Calculated properties

* LaCo2B2 in #139, (001) biaxial strain, ε = -1%: LDA volume 12 Å³ per atom
* TiAs in P-6m2, -3% biaxial strain in the (0001) plane: LDA volume 16 Å³ per atom